compound; space group; case; method; result
C2H18N8O8P2; No. 2; valence-band holes; HSE06 + SOC; "Seebeck coefficient at 600 K and a carrier concentration of 1e+18 cm⁻³ 721 μV K⁻¹; Seebeck coefficient at 600 K and a carrier concentration of 1e+19 cm⁻³ 522 μV K⁻¹; Seebeck coefficient at 600 K and a carrier concentration of 1e+20 cm⁻³ 324 μV K⁻¹; Seebeck coefficient at 600 K and a carrier concentration of 1e+21 cm⁻³ 127 μV K⁻¹"
AgCrSnS4; No. 74; at T = 600 K; r2SCAN; "phonon thermal conductivity along the a axis 1.9 W m-1 K-1; lattice thermal conductivity along the b axis 1.9 W m-1 K-1; κL along c 1.7 W m-1 K-1"